HSEsol predicts that a slab cut parallel to the (001) plane of sodium monophosphide (NaP) (about 10 Å thick) has a theoretical bandgap energy of 1.7 eV.